When tetragonal BaPtGaSn2 (I4mm) is calculated with HISS, the calculated band gap is 0.00 eV.
We ran optB88-vdW on trigonal Sr2CN2F2 (P-3m1) (uniaxial strain ∥ [1-100]: +0.5%) and found that its calculated band gap is 3.76 eV.
When rhombohedral Ca3Lu4O9 (R32) is calculated with PBEsol, the calculated band gap is 3.34 eV.
We ran PBE0 on FeO2 (P42nm) (-0.8% uniaxial strain along [100]) and found that its calculated band gap is 1.98 eV.
When tetragonal BaLa2InN (P4/mmm) is calculated with HSE06, the calculated band gap is 0.00 eV.
We ran HSE06 on cubic Gd3ScO (Pm-3m) ((001)-plane biaxial strain: -1.2%) (remark: not the ground state) and found that its calculated band gap is 0.00 eV.
When Pt3Ag2 (P-3m1) is calculated with HSE06, the calculated band gap is 0.00 eV.
We ran HSE06 on orthorhombic CoPS (Pmn21) (uniaxial strain ∥ [100]: -2%) and found that its calculated band gap is 0.98 eV. Experiment gives unstrained CoPS (pyrite-type derivative, tetragonal) a band gap of 0.4 eV (298 K).
When tetragonal MnAgZnIn (P4mm) (-2.25% strain along [110], no Poisson relaxation) is calculated with PBEsol+DMFT, the calculated band gap is 0.00 eV.
When tetragonal Cu2ZnPbSe4 (I-4) (at 2 GPa) is calculated with HISS (remark: doubtful), the calculated band gap is 0.59 eV.
We ran r2SCAN0 on tetragonal Ga3BP4 (P-4m2) and found that its calculated band gap is 2.19 eV.
When tetragonal HfMoGa (I4mm) is calculated with PBEsol, the calculated band gap is 0.00 eV.
We ran DSH+SOC on orthorhombic MgZn4Se4Te (Imm2) and found that its calculated band gap is 2.45 eV.
We ran M06-SX on Ba2MgCrO6 (I4/mmm) (on the lattice of Sr2MgCrO6) and found that its calculated band gap is 1.88 eV.
We ran MS1 on Sc3InYN5 (R3m) and found that its calculated band gap is 0.93 eV.
We ran HSE03 on trigonal Sr3As2 (P-3m1) (using the Sr3P2 cell parameters) and found that its calculated band gap is 0.84 eV.
We ran PBEsol on orthorhombic Mn2RuSi (Pmmm) (remark: doubtful) and found that its calculated band gap is 0.00 eV.
When monoclinic ScAg3As2O8 (C2/m) (at 6 GPa) is calculated with LAK, the calculated band gap is 1.64 eV.
When orthorhombic Cs2PdSe2 (Immm) is calculated with RS-DDH+SOC, the calculated band gap is 2.11 eV.
When cubic Al4N3P (P-43m) is calculated with revPBE0 (remark: doubtful), the calculated band gap is 1.32 eV.
We ran optPBE-vdW on tetragonal RbCdP (P4/nmm) (using the RbZnP cell parameters) and found that its calculated band gap is 0.64 eV.
When Cr6N (P-31m) is calculated with r2SCAN, the calculated band gap is 0.00 eV.
We ran HSE06 on trigonal FeCo4Pd (P3m1) and found that its calculated band gap is 0.00 eV.
We ran HSE06+D3 on C3BrN (P21/m) and found that its calculated band gap is 4.88 eV.